Computed values

Within MACE-MPA-0 (machine-learned potential), tetragonal MnNbN (I-4m2) is found to have an incompressibility of 120 GPa.
cubic ordered Mg0.5Cd0.5Co2O4 (F-43m) (biaxially strained by -1.5% in the (110) plane) was studied in DFT-PBE, where its V/N equals 10.1 Å^3/atom.
ZnGaPS (R3m) (-1.5% biaxial strain in the (0001) plane, other dimensions held) was studied in HSE06@PBE, where its computed direct gap Eg,dir equals 2.864 eV.
cubic CsGeI3 (Pm-3m) was studied in DFT (r2SCAN), where its computed electronic band gap equals 0.63 eV. As measured, CsGeI3 (perovskite) has a band gap of 1.6 eV.
A sheet of AuBr (+6% uniaxial strain in its plane, at right angles to a shortest lattice vector) was studied in DFT (LDA), where its ionization potential equals 5.28 eV.
Within PBE+D3(BJ), monoclinic ordered SnS0.6Se1.4 (Cm) (biaxially strained by +0.8% in the (010) plane) is found to have a lattice constant a of 13.70 angstrom, a unit cell dimension b of 3.778 angstrom, a cell parameter along the c axis of 14.57 angstrom, a theoretical density of 5.488 g/cc, an average nearest-neighbor distance of 2.669 angstrom and a distance from tin to the closest atom in its first coordination shell of 2.604 angstrom.
trigonal ZnCdMgO3 (P3m1) (+2% biaxial (11-20) strain at constant perpendicular cell length) was studied in DFT-PBEsol, where its hole conductivity effective mass (directional harmonic mean) equals 1.087 mₑ, its elastic strain energy equals 9.000 meV/atom and its mean biaxial stress (tension positive) equals 6.785 GPa.
Within DFT-PBE, In4SbAs3 (P-43m) is found to have an average nearest-neighbor distance of 2.708 angstrom, a lattice constant a of 6.285 angstrom and a mean bond length between the In site and its 4 nearest neighbours of 2.722 angstrom.
HfO2 (P42/nmc) (+4.5% shear strain between [001] and [100]) was studied in DFT-PBEsol, where its average nearest-neighbor distance equals 2.051 angstrom, its distance from hafnium to the closest atom in its first coordination shell equals 2.048 angstrom and its largest Hf–ligand distance in the first coordination shell equals 2.061 angstrom.
Within DFT-PBE, an atomically thin sheet of GeBi2Te4 is found to have an ionization potential of 5.12 eV.
orthorhombic InTaF5 (Immm) was studied in PBE+D3(BJ) (remark: doubtful), where its unit cell dimension b equals 7.548 angstrom and its cell parameter along the c axis equals 9.328 angstrom.
Within DFT-PBE, orthorhombic AuNiGe2 (Pmn2_1) (remark: doubtful) is found to have a formation energy of -0.05 eV per atom.
An atomically thin sheet of GeYSbTe4 was studied in DFT-PBEsol (remark: doubtful), where its ionization potential equals 3.78 eV.
Within PET-MAD-S 1.6 (machine-learned potential), hexagonal NaBr (P6_3/mmc) (wurtzite starting geometry) is found to have a formation energy of -1.84 eV per atom. When NaBr (B1, Fm-3m) is measured, the formation enthalpy is -361.4 kJ/mol (298 K).
cubic NbHf3C4 (Pm-3m) was studied in DFT-PBEsol, where its V/N equals 11.9 Å^3/atom.
cubic perovskite NbCaO3 (Pm-3m) was studied in DFT (LDA), where its formation energy equals -3.04 eV per atom.